According to HSE06//r2SCAN+rVV10, the removal of one surface atom as H2O(g) on HBr-modified wurtzite ZnO(10-10) (8.9 molecules/nm² adsorbed on the clean surface) (1.34 nm² cell) (remark: not checked against measurements; a rebuilt layer, which a real surface needn't reach; an upper bound) has a minimum removal energy over the sites sampled, any ligands coming from the surface of 1.72 eV.
At the r2SCAN+rVV10 level, the removal of one surface atom as TiCl4(g) on bare anatase TiO2(101) after chlorine-for-oxygen substitution (5.2 O nm⁻² replaced, Cl:O exchange ratio 2:1) (1.16 nm² cell) (remark: not checked against measurements; an upper bound) shows a minimum removal energy over the sites sampled, any ligands coming from the surface of 2.00 eV.